DFT results

[DFT (r2SCAN)] Ti8PbGe3 [Imm2], at 5 GPa: mean density of states in a window of roughly ±0.4 eV centred on EF = 0.696 states/eV per atom
[BEEF-vdW] tetragonal Ti2VCu [P4_2/mmc, #131]: mean density of states in a window of roughly ±0.4 eV centred on EF = 1.165 states/eV per atom
[HISS] SnCGeSi5 [Pmm2]: mean density of states in a window of roughly ±0.4 eV centred on EF = 0.037 states/eV per atom, polycrystalline shear modulus in the Voigt-Reuss-Hill approximation = 72.38 GPa, Hill Young's modulus EH = 175.6 GPa, maximum phonon frequency at Γ (simulation cell) = 714.2 cm-1, E_mix (ref. Sn2GeSi5 and C2GeSi5, both Pmm2) = 175.7 meV/atom, polycrystalline Poisson's ratio ν (Hill average) = 0.213
[DFT (PBEsol)] Ca2IrGaN [P4/mmm]: mean density of states in a window of roughly ±0.4 eV centred on EF = 0.448 states/eV per atom, maximum phonon frequency at Γ (simulation cell) = 904.4 cm-1
[optB86b-vdW] hexagonal YAgZn [P-6m2, #187], same cell size and shape as YAgAl: mean density of states in a window of roughly ±0.4 eV centred on EF = 0.759 states/eV per atom
[r2SCAN+SOC] orthorhombic Sc2IrCu [Immm, #71]: mean density of states in a window of roughly ±0.4 eV centred on EF = 0.540 states/eV per atom
[DFT-LDA] PtPdSe4 [P-1]: mean density of states in a window of roughly ±0.4 eV centred on EF = 0.353 states/eV per atom
[r2SCAN+D3(BJ)] trigonal NbSSe [P3m1, #156]: mean density of states in a window of roughly ±0.4 eV centred on EF = 0.696 states/eV per atom
[rMS-RPBEl] monoclinic PbGe5P6 [Cm, #8]: mean density of states in a window of roughly ±0.4 eV centred on EF = 0.078 states/eV per atom
[DFT-LDA] trigonal Ni9GaGe2 [P-3m1, #164]: mean density of states in a window of roughly ±0.4 eV centred on EF = 0.935 states/eV per atom, max. atomic spin moment ms = 0.000 Bohr magnetons
[HISS] tetragonal Nb2Te [P4/nmm, #129]: mean density of states in a window of roughly ±0.4 eV centred on EF = 0.515 states/eV per atom
[DFT (PBEsol)] orthorhombic Zr8Se3S [Imm2, #44]: mean density of states in a window of roughly ±0.4 eV centred on EF = 0.602 states/eV per atom, polycrystalline shear modulus in the Voigt-Reuss-Hill approximation = 59.91 GPa, Hill Young's modulus EH = 153.9 GPa, maximum phonon frequency at Γ (simulation cell) = 292.1 cm-1, E_mix (ref. Zr2S and Zr2Se, both P63/mmc) = 6.667 meV/atom, polycrystalline Poisson's ratio ν (Hill average) = 0.284
[HISS] tetragonal Zr3Sc3Ru2Rh4 [I4/mmm, #139]: mean density of states in a window of roughly ±0.4 eV centred on EF = 0.303 states/eV per atom
[MGGAC] tetragonal Cs2PdCuCl6 [I4/mmm, #139]: mean density of states in a window of roughly ±0.4 eV centred on EF = 0.252 states/eV per atom
[DFT (r2SCAN)] PbSe2 [Fd-3m]: mean density of states in a window of roughly ±0.4 eV centred on EF = 0.677 states/eV per atom, maximum phonon frequency at Γ (simulation cell) = 171.0 cm-1
[hybrid DFT (HSE06)] monoclinic SrCu3S3O [Pm, #6]: mean density of states in a window of roughly ±0.4 eV centred on EF = 0.219 states/eV per atom
[r2SCAN-L] tetragonal Mo2Ge [I4/mcm, #140]: mean density of states in a window of roughly ±0.4 eV centred on EF = 0.843 states/eV per atom
[DFT (PBEsol)] orthorhombic Mn4Fe3Ni [Fmm2, #42]: mean density of states in a window of roughly ±0.4 eV centred on EF = 1.247 states/eV per atom, polycrystalline shear modulus in the Voigt-Reuss-Hill approximation = 171.2 GPa, Hill Young's modulus EH = 433.4 GPa, maximum phonon frequency at Γ (simulation cell) = 336.6 cm-1, E_mix (ref. MnFe and MnNi, both Pmmn) = 11.55 meV/atom, polycrystalline Poisson's ratio ν (Hill average) = 0.266
[rev-vdW-DF2] orthorhombic Sc2Nb2SnGe [Imma, #74]: mean density of states in a window of roughly ±0.4 eV centred on EF = 0.796 states/eV per atom
[hybrid DFT (HSE06)] monoclinic Ta5Ti3C4 [Cm, #8]: mean density of states in a window of roughly ±0.4 eV centred on EF = 0.489 states/eV per atom
[DFT-LDA] Nb5Cr [Cmmm]: mean density of states in a window of roughly ±0.4 eV centred on EF = 1.263 states/eV per atom
[DFT-LDA] orthorhombic ZrIrSi [Pnma, #62] (remark: doubtful: the average over energy may be far from the value at the Fermi level itself, and can even change the other way): mean density of states in a window of roughly ±0.4 eV centred on EF = 0.528 states/eV per atom
[DFT (r2SCAN)] Rh10SnPb [C2/m], -1% uniaxial strain along [100]: mean density of states in a window of roughly ±0.4 eV centred on EF = 1.174 states/eV per atom, energy relative to the unstrained structure = 0.897 meV/atom, applied uniaxial stress (σ > 0 for tension) = -2.054 GPa
[optB88-vdW] trigonal Sn2ReMoS8 [P3m1, #156]: mean density of states in a window of roughly ±0.4 eV centred on EF = 0.251 states/eV per atom